Computed values

monoclinic Bi2Cu2LaS2O4 (C2/m) | rVV10 (remark: doubtful: it relaxed to a cell whose proportions differ from the given one's by over 8%) | density of states N(E) averaged over approximately EF ± 0.4 eV: 0.398 states/eV per atom
tetragonal La8As5P (I-4), neutral vacancy on the As sublattice (V_As) (site 2 of 2), 28-atom supercell | HSE06 | density of states N(E) averaged over approximately EF ± 0.4 eV: 0.777 states/eV per atom
hexagonal Al3Rh2Hf3 (P-62m), In replacing Al (In_Al), 1 in every 9 substituted | HSE06 | density of states N(E) averaged over approximately EF ± 0.4 eV: 0.370 states/eV per atom
YSc2Te4, (001) film, about 13 Å thick (on the ordered crystal's own axes), with Se for the outermost Te | HSE06 | electron work function: 4.51 eV
tetragonal YLaP2 (P4/mmm) | PBEsol | a: 4.106 angstrom | lattice parameter c: 5.792 angstrom
cubic Y2O3 (Ia-3), In replacing Y (In_Y) (site 1 of 2), 1 in every 16 substituted | PBEsol | calculated maximum gap around the Fermi energy: 3.570 eV | calculated E_gap (HOMO-LUMO): 3.570 eV [observed: undoped Y2O3 (Ia-3): band gap = 5.5 eV]
hexagonal Ni5Si3 (P6_3/mcm), Al replacing Ni (Al_Ni) (8-fold site), 1 in every 20 substituted | r²SCAN | a: 6.698 angstrom | lattice parameter c: 4.689 angstrom | average bond length at the dopant site (8 nearest neighbors): 2.477 angstrom | change in cell volume per atom: 2.432 %
GaAl2AsSb2 (Cm), (010) surface, 8.5 Å film | rSCAN | ionization potential (IP): 5.19 eV
tetragonal PtRuCaSi2 (I-4m2), neutral Ca self-interstitial (Ca_i), 25-atom cell, μi = μi(pure element) | r²SCAN+SOC | formation enthalpy: 5.31 eV
monoclinic Ga4Au2Sr3(010) (C2/m), 4.5-Å-thick slab | HSE06 | electron work function: 2.72 eV
monoclinic Cd3S2Te (C2/c) | PET-OMAD-S+D3(BJ) (machine-learned potential) | average volume per atom: 21.3 A^3/atom
tetragonal In2Zn5Se8 (I-4m2) | HSE06 | calculated band gap: 1.91 eV
CaPbSn2Te3S (C2/m) | r²SCAN | harmonic average of the effective mass of holes over crystal directions: 0.067 m0
orthorhombic VTi3N2 (Imma) | PBEsol | density of states N(E) averaged over approximately EF ± 0.4 eV: 0.586 states/eV per atom | alloy formation enthalpy from the P42/mnm parent compounds Ti2N and V2N: -0.944 meV/atom
orthorhombic MoKCsOF5 (Imm2) | HSE06 | average volume per atom: 20.7 A^3/atom
rhombohedral VSe2H (R3m), two-dimensional (2D) nanosheet, 1 layer thick | vdW-DF3-opt1 | CBM depth below vacuum: 4.54 eV